- Be3Cd2S5 in I-4m2, #119: MACE-MPA-0 (machine-learned potential) shear modulus (Hill average) 32.09 GPa, Young's modulus (Hill average) 83.32 GPa, elastic constant C11 119.4 GPa, elastic constant C12 26.06 GPa, elastic constant C13 54.78 GPa, elastic constant C33 113.2 GPa
- BiNaRb2 in P63/mmc, #194: DFT (LDA) shear modulus (Hill average) 8.92 GPa, Young's modulus (Hill average) 22.63 GPa, elastic constant C11 30.36 GPa, elastic constant C12 11.05 GPa, elastic constant C13 9.12 GPa, elastic constant C33 27.51 GPa
- Ni5GeSi in P4/mmm, #123: PET-OMat-S (machine-learned potential) shear modulus (Hill average) 77.61 GPa, Young's modulus (Hill average) 204.2 GPa, elastic constant C11 259.2 GPa, elastic constant C12 133.5 GPa, elastic constant C13 155.2 GPa, elastic constant C33 252.9 GPa
- Al5Co4Pt in P4/m, #83: PET-OMat-S (machine-learned potential) shear modulus (Hill average) 59.28 GPa, Young's modulus (Hill average) 159.3 GPa, elastic constant C11 267.0 GPa, elastic constant C12 86.80 GPa, elastic constant C13 161.7 GPa, elastic constant C33 179.6 GPa
- SnZnCdO4 in Pmma, #51: MACE-MPA-0 (machine-learned potential) shear modulus (Hill average) 45.71 GPa, Young's modulus (Hill average) 122.6 GPa, Poisson's ratio (Hill average) 0.341, longitudinal speed of sound in a polycrystal 5.442 km/s, transverse speed of sound in a polycrystal 2.675 km/s, elastic Debye temperature 376.6 K
- AlCuCo in F-43m, #216: PET-OMat-S (machine-learned potential) shear modulus (Hill average) 3.76 GPa, Young's modulus (Hill average) 11.15 GPa, elastic constant C11 121.4 GPa, elastic constant C12 119.5 GPa, elastic constant C44 8.55 GPa, Poisson's ratio (Hill average) 0.484
- NaSc2AsO6 in R3: DFT-PBEsol shear modulus (Hill average) 65.73 GPa, Young's modulus (Hill average) 168.7 GPa, elastic constant C11 246.8 GPa, elastic constant C12 115.4 GPa, elastic constant C13 67.20 GPa
- Zn3MgTe4 in P-43m, #215: PET-MAD-S 1.6+D3(BJ) (machine-learned potential) shear modulus (Hill average) 20.11 GPa, Young's modulus (Hill average) 52.58 GPa, elastic constant C11 62.30 GPa, elastic constant C12 37.11 GPa, elastic constant C44 27.52 GPa, Poisson's ratio (Hill average) 0.307
- Ni2Se3 in P21/m, #11: MACE-MPA-0 (machine-learned potential) shear modulus (Hill average) 22.77 GPa, Young's modulus (Hill average) 60.75 GPa, Poisson's ratio (Hill average) 0.334, longitudinal speed of sound in a polycrystal 3.739 km/s, transverse speed of sound in a polycrystal 1.866 km/s, elastic Debye temperature 237.8 K
- PbLa2SrO6 in R-3, #148: SevenNet-l3i5 (machine-learned potential) shear modulus (Hill average) 37.61 GPa, Young's modulus (Hill average) 96.01 GPa, elastic constant C11 163.5 GPa, elastic constant C12 71.97 GPa, elastic constant C13 26.40 GPa, elastic constant C33 102.0 GPa
- ZrPbO3 in P21/m, #11: PET-MAD-S 1.6+D3(BJ) (machine-learned potential) shear modulus (Hill average) 50.53 GPa, Young's modulus (Hill average) 130.5 GPa, Poisson's ratio (Hill average) 0.291, longitudinal speed of sound in a polycrystal 4.523 km/s, transverse speed of sound in a polycrystal 2.455 km/s, elastic Debye temperature 340.6 K
- Rb2InH5 in P4/mmm, on the lattice of K2InH5: DFT-r2SCAN shear modulus (Hill average) 15.41 GPa, Young's modulus (Hill average) 38.65 GPa, elastic constant C11 47.42 GPa, elastic constant C12 3.88 GPa, elastic constant C13 18.14 GPa
- Cu5Co in C2/m, #12: MACE-MPA-0 (machine-learned potential) shear modulus (Hill average) 54.20 GPa, Young's modulus (Hill average) 143.8 GPa, Poisson's ratio (Hill average) 0.326, longitudinal speed of sound in a polycrystal 4.882 km/s, transverse speed of sound in a polycrystal 2.480 km/s, elastic Debye temperature 363.2 K
- GaPt2Ni3 in Cmmm, #65: PET-OMat-S (machine-learned potential) shear modulus (Hill average) 70.54 GPa, Young's modulus (Hill average) 189.3 GPa, Poisson's ratio (Hill average) 0.342, longitudinal speed of sound in a polycrystal 4.652 km/s, transverse speed of sound in a polycrystal 2.279 km/s, elastic Debye temperature 324.4 K
- Sc4SiPS2 in Cmme, #67: PET-OMat-S (machine-learned potential) shear modulus (Hill average) 59.78 GPa, Young's modulus (Hill average) 147.6 GPa, highest zone-centre vibration of the computed cell 356.0 cm⁻¹, energy relative to the I-4m2 order 2.235 meV/atom, Poisson's ratio (Hill average) 0.234, longitudinal speed of sound in a polycrystal 7.165 km/s
- PdCo2TiSi4 in Pm, #6: SevenNet-0 (machine-learned potential) shear modulus (Hill average) 41.15 GPa, Young's modulus (Hill average) 113.7 GPa, Poisson's ratio (Hill average) 0.382, longitudinal speed of sound in a polycrystal 6.012 km/s, transverse speed of sound in a polycrystal 2.627 km/s, elastic Debye temperature 372.0 K
- Al3CoRu4 in P4/mmm, #123: MACE-MPA-0 (machine-learned potential) (remark: not the ground state) shear modulus (Hill average) 117.3 GPa, Young's modulus (Hill average) 297.5 GPa, highest zone-centre vibration of the computed cell 295.8 cm⁻¹, Poisson's ratio (Hill average) 0.268, longitudinal speed of sound in a polycrystal 6.612 km/s, transverse speed of sound in a polycrystal 3.722 km/s
- CoRuZrGe in P-43m, #215: MACE-MPA-0 (machine-learned potential) shear modulus (Hill average) 59.22 GPa, Young's modulus (Hill average) 162.2 GPa, highest zone-centre vibration of the computed cell 252.9 cm⁻¹, energy relative to the F-43m order -28.94 meV/atom, Poisson's ratio (Hill average) 0.370, longitudinal speed of sound in a polycrystal 5.589 km/s
- Al8Ti in I4/mmm, #139: EAM (force field) shear modulus (Hill average) 22.53 GPa, Young's modulus (Hill average) 60.46 GPa, elastic constant C11 95.81 GPa, elastic constant C12 43.97 GPa, elastic constant C13 51.50 GPa, elastic constant C33 88.19 GPa
- Pd3Ta in Pmmn, #59: PET-OMat-S (machine-learned potential) shear modulus (Hill average) 81.14 GPa, Young's modulus (Hill average) 215.5 GPa, Poisson's ratio (Hill average) 0.328, longitudinal speed of sound in a polycrystal 4.870 km/s, transverse speed of sound in a polycrystal 2.464 km/s, elastic Debye temperature 329.6 K
- AlGaInScS6 in R3, #146: DFT-PBEsol shear modulus (Hill average) 29.90 GPa, Young's modulus (Hill average) 78.37 GPa, elastic constant C11 121.6 GPa, elastic constant C12 56.01 GPa, elastic constant C13 39.63 GPa
- MgLa2NbO6 in R-3: PET-OMat-S (machine-learned potential) shear modulus (Hill average) 64.95 GPa, Young's modulus (Hill average) 169.8 GPa, elastic constant C11 267.2 GPa, elastic constant C12 127.5 GPa, elastic constant C13 84.91 GPa, elastic constant C33 212.0 GPa
- NiRh8 in I4/mmm, #139: SevenNet-l3i5 (machine-learned potential) shear modulus (Hill average) 100.7 GPa, Young's modulus (Hill average) 269.3 GPa, elastic constant C11 444.1 GPa, elastic constant C12 144.8 GPa, elastic constant C13 236.5 GPa, elastic constant C33 354.7 GPa
- ZnCdSiO4 in P2/m, #10: MACE-MPA-0 (machine-learned potential) shear modulus (Hill average) 62.85 GPa, Young's modulus (Hill average) 168.7 GPa, Poisson's ratio (Hill average) 0.342, longitudinal speed of sound in a polycrystal 6.513 km/s, transverse speed of sound in a polycrystal 3.191 km/s, elastic Debye temperature 489.2 K
- antifluorite Li2Te in Fm-3m, #225: optB88-vdW shear modulus (Hill average) 18.93 GPa, Young's modulus (Hill average) 45.96 GPa, elastic constant C11 47.53 GPa, elastic constant C12 16.38 GPa, elastic constant C44 21.57 GPa
- Al3Co4Si in R3, #146: PET-OMat-S (machine-learned potential) shear modulus (Hill average) 83.82 GPa, Young's modulus (Hill average) 216.3 GPa, elastic constant C11 278.9 GPa, elastic constant C12 112.7 GPa, elastic constant C13 114.7 GPa, elastic constant C33 304.5 GPa
- Mg5Se4Te in I4/m: PET-OMAD-S+D3(BJ) (machine-learned potential) shear modulus (Hill average) 43.44 GPa, Young's modulus (Hill average) 106.7 GPa, elastic constant C11 131.6 GPa, elastic constant C12 35.87 GPa, elastic constant C13 29.56 GPa, elastic constant C33 135.9 GPa
- AgLiWO4 in I-4: DFT-PBEsol shear modulus (Hill average) 9.82 GPa, Young's modulus (Hill average) 27.17 GPa, elastic constant C11 45.72 GPa, elastic constant C12 28.46 GPa, elastic constant C13 40.34 GPa
- InAl3Ga4As6P2 in Cm, #8: PET-OMAD-S (machine-learned potential) shear modulus (Hill average) 35.74 GPa, Young's modulus (Hill average) 91.00 GPa, Poisson's ratio (Hill average) 0.273, Vickers hardness (empirical estimate) 5.397 GPa, longitudinal speed of sound in a polycrystal 5.047 km/s, transverse speed of sound in a polycrystal 2.821 km/s
- MgZn3SSe3 in P3m1: DFT-r2SCAN shear modulus (Hill average) 25.84 GPa, Young's modulus (Hill average) 68.19 GPa, elastic constant C11 99.80 GPa, elastic constant C12 47.08 GPa, elastic constant C13 37.71 GPa
- Cu3PtNi in Imm2, #44: SevenNet-l3i5 (machine-learned potential) shear modulus (Hill average) 50.36 GPa, Young's modulus (Hill average) 137.8 GPa, Poisson's ratio (Hill average) 0.368, longitudinal speed of sound in a polycrystal 4.528 km/s, transverse speed of sound in a polycrystal 2.066 km/s, elastic Debye temperature 298.6 K
- MgY2Pd3 in P4/mmm: DFT-PBEsol shear modulus (Hill average) 36.64 GPa, Young's modulus (Hill average) 97.87 GPa, elastic constant C11 140.6 GPa, elastic constant C12 69.94 GPa, elastic constant C13 82.99 GPa, elastic constant C33 141.6 GPa